As2TeS2(010) slab (Cc) | r2SCAN+rVV10 | γ_surf: 0.37 J m⁻²
Be7C2N2 (Fd-3m) | diffusion Monte Carlo on cohesion (with LDA's fixed nodes, against r2SCAN+rVV10) | DMC correction to E_coh: -0.37 eV/atom
InRbTe2 (C2/c) | r2SCAN+rVV10 | volume per atom: 40.6 Å³ per atom
TaCeC2 (R-3m) | DFT-r2SCAN | density ρ: 10.50 g cm⁻³ | energy relative to competing phases: 24 meV per atom | cohesive energy: 7.32 eV/atom | DOS at the Fermi level: 0.52 per eV per atom
CdAg2O4 (I4_1/a), gap: HSE06, wavelength: 589, thickness: 500 | r2SCAN with independent particles and HSE06's gap | spread of the absorption onset energy E_onset between polarisations: 0.06 eV | optical absorption coefficient α at 589 nm: 0.00 per μm | photovoltaic efficiency limit for an absorber thickness of 500 nm: 18.5 % | independent-particle electronic dielectric constant: 7.74
Ho2(SO4)3 (P2/c) | r2SCAN+rVV10 | ΔEf: -2.33 eV/atom
ordered W4.75Mo0.25Si (Pmmm) | DFT-r2SCAN | rigidity modulus: 135.3 GPa | Young's modulus of elasticity: 352 GPa
CoGeS3 (Cc) | DFT-r2SCAN | highest magnetic moment on any atom: 2.23 Bohr magnetons | magnetization: 0.00 T | energy change from FM to the most stable non-FM ordering: -61 meV per magnetic atom
Cu5YO4 (P2/c) | r2SCAN+rVV10 | density ρ: 5.99 g cm⁻³ | energy relative to competing phases: 70 meV per atom | cohesive energy: 4.95 eV/atom
TcW4(310) slab (I4/m) | DFT-r2SCAN | γ_surf: 3.32 J m⁻²
Cu2SiO6Se (P-1) | HSE06+D3 | ΔEf: -1.34 eV/atom
Al5InMn3 (P4/nmm) | DFT-r2SCAN | net spin moment: 0.00 μ_B/atom